DFT results

gallium diffusion along the (10-12)[1-210] symmetric tilt grain boundary in hexagonal close-packed ruthenium by r2SCAN (remark: this method missed its lab check; may depend on the cell's width) → change in diffusion activation energy from bulk to boundary (direction of lowest activation energy) -1.15 eV, activation energy in the easiest direction minus the bulk value, plus the segregation energy -1.79 eV
dissociation of adsorbed RhCl(CO)$_{2}$ into adsorbed Rh(CO)$_{2}$ and Cl on CH$_{3}$-precovered Al/Rh-terminated RhAl(110) (5.9 CH$_{3}$/nm²), 1.01 nm² of surface per periodic cell by harmonic transition-state theory on RPBE//rev-vdW-DF2 (remark: it may split as it lands; no saddle, as the path falls straight to the products; may be too fast, as any rise to the separated fragments isn't counted) → lg(k$_{fwd}$/s⁻¹) at 200 °C 12.7, lg(k$_{fwd}$/s⁻¹) at 300 °C 12.7, lg(k$_{fwd}$/s⁻¹) at 400 °C 12.7